First-principles data

We ran OFR2 on Cu2HgSiSeTe3(010) (space group Cm) (12.8 Å thin film) (remark: doubtful: the cells may differ in a second way, such as a distortion that only some of them made, so their differences needn't come from the stated change) and found that its electron affinity is 4.7 eV.
When Ru3ZnSi2(110) (space group P4/mmm) (8.2 Å thin film) is calculated with MS-PBEl, the calculated band gap E_g is 0.0 eV.
When La2ScZn (space group P4mm) is calculated with DFT-LDA, the DOS near E_F (about ±0.4 eV) is 1.237 states/eV per atom.
When Zr3Fe2Si3 (space group Cmcm) is calculated with DFT-LDA, the DOS near E_F (about ±0.4 eV) is 0.844 states/eV per atom.